Simulation summary

Compound; Space group; Functional; Remark; Result
Ca2Fe(BO3)2; No. 2; r2SCAN+U; -; "electrons per atom (filled shells, Fe 3d) 6.2; band centre from the valence band top (filled shells, Fe 3d) -3.36 eV; electrons per atom (filled shells, B 2p) 1.1; band centre from the valence band top (filled shells, B 2p) -6.12 eV; electrons per atom (filled shells, O 2p) 5.1; band centre from the valence band top (filled shells, O 2p) -4.38 eV"
GdPdGe; No. 59; r²SCAN; -; states at the Fermi level 0.31 per eV per atom
CuGe2Se4; No. 111; r2SCAN+rVV10; -; "colour CIELAB (L*) 58; colour CIELAB (a*) 0.00; colour CIELAB (b*) -1; colour CIELAB (C*) 1"
Si2Se; No. 63; GW (G0W0 from HSE06); -; theoretical band gap 1.04 eV
SrNi3(CO3)4; R32; r2SCAN+U; -; bulk modulus 123 GPa
La(BH4)3; Fm-3c; r²SCAN; -; "field gradient's asymmetry (H) 0.18; quadrupole coupling size (H) 0.120 MHz; highest NQR line (H) 0.095 MHz"
TiCoIrPt; No. 47; r2SCAN+SOC; -; "magnetic anisotropy constant 6.29 MJ/m³; magnetic anisotropy energy 2.2 meV per magnetic atom"
SrPt2Al5; No. 71; r²SCAN; -; states at the Fermi level 0.28 per eV per atom
AsTe3; No. 166; r2SCAN+rVV10; -; states at the Fermi level 0.52 per eV per atom
CoNiSn4; No. 123; r²SCAN; -; "elastic constant (C11) 161 GPa; elastic constant (C12) 79.9 GPa; elastic constant (C13) 63.4 GPa; elastic constant (C33) 176 GPa; elastic constant (C44) 42.3 GPa; elastic constant (C66) 57.2 GPa"
FrPdF3; No. 221; r²SCAN; -; "nearest neighbours (Pd–F) 2.21 Å; nearest neighbours (Fr–F) 3.12 Å"
Cs2KCrH6; No. 225; r²SCAN; -; "energy above hull 0.0 meV/atom; cohesive energy 2.27 eV/atom; density 3.39 g/cm³"
Sr3Pd3Sn; Cmcm; r²SCAN; -; resistivity times mean free path along worst axis 67.0 ×10⁻¹⁶ Ω m²
YPt5Sn2; No. 71; r²SCAN; -; "width of hyperbolic range 0.00 eV; mean interband ε2 from 800 to 2500 nm 33"
NaUTiS4; Imma; HSE06; -; theoretical band gap 1.53 eV
Y3AgZn8; R3m; r²SCAN; metallic, and in good metals electrons carry most of the heat; "bulk over shear modulus 2.47; longitudinal sound speed 4.20 km/s; transverse sound speed 2.15 km/s; mean sound speed 2.41 km/s; Debye temperature 274 K; minimum lattice thermal conductivity 0.69 W/(m K)"
ZrFe4Ga; No. 216; r²SCAN; -; "field gradient Vzz (Zr) 0.00 ×10²¹ V/m²; field gradient Vzz (Fe) -8.31 ×10²¹ V/m²; field gradient's asymmetry (Fe) 0.00; field gradient Vzz (Ga) 0.00 ×10²¹ V/m²"
Rb2CaPaTe4; No. 10; r2SCAN+rVV10; -; "mean Bader charge (Rb) 0.78 e; mean Bader charge (Ca) 1.48 e; mean Bader charge (Pa) 1.95 e; mean Bader charge (Te) -1.25 e"
SrNi2B2; Cmcm; r²SCAN; -; "shear modulus 44.0 GPa; Young's modulus 115 GPa; Poisson ratio 0.30; density 5.02 g/cm³; hydrostatic bulk modulus 87.0 GPa; universal anisotropy index 26"
Cs2S5; No. 19; r2SCAN+rVV10; -; "bulk over shear modulus 2.24; longitudinal sound speed 2.65 km/s; transverse sound speed 1.40 km/s; mean sound speed 1.57 km/s; Debye temperature 148 K; minimum lattice thermal conductivity 0.31 W/(m K)"
YAlSn; No. 63; r²SCAN; metallic, and in good metals electrons carry most of the heat; "bulk over shear modulus 1.78; longitudinal sound speed 4.78 km/s; transverse sound speed 2.71 km/s; mean sound speed 3.01 km/s; Debye temperature 313 K; minimum lattice thermal conductivity 0.69 W/(m K)"
Sr2Pt4AgSb3; No. 115; r²SCAN; -; formation energy -0.79 eV per atom
FeNiGa; No. 156; r²SCAN; -; "mean Bader basin volume (Fe) 11.3 Å³; mean Bader basin volume (Ni) 12.2 Å³; mean Bader basin volume (Ga) 12.2 Å³"
TiRhAu; No. 44; r²SCAN; -; "absorption of a small sphere in water (400 to 700 nm) 7.6 μm²/μm³; absorption of a small sphere in water (700 to 1350 nm) 4.4 μm²/μm³"